CsRbCd2P2 [P4mm] was studied in PBEsol, where its mean atomic volume equals 28 A^3/atom.